DFT results

| crystal | space group | case | theory | result |
|---|---|---|---|---|
| ordered Mg0.75Cd0.25S | Pmn2_1, orthorhombic | temperature: 300, grain: 20 | DFT (r2SCAN) | κ_L along the highest-κ direction at 300 K (r2SCAN, BTE) 9.31 W/mK; direction-averaged phonon thermal conductivity of the isotopically pure crystal at 300 K from the Boltzmann transport equation with r2SCAN 8.92 W/mK; 4ph scattering rate Γ_4ph normalised by the total rate for heat-carrying modes at 300 K (BTE with r2SCAN force constants) 9.2 %; phonon MFP at 50% of cumulative κ_L at 300 K from the Boltzmann transport equation with r2SCAN 126.8 nm; lattice thermal conductivity along the a axis at 300 K from the Boltzmann transport equation with r2SCAN 9.09 W/mK; κ_L along b at 300 K (r2SCAN, phonon BTE) 7.62 W/mK |
| GaZnAgS3 | Cm, monoclinic | - | r²SCAN+rVV10 | κ_L along the highest-κ direction at 300 K (r2SCAN, BTE) 3.61 W/mK |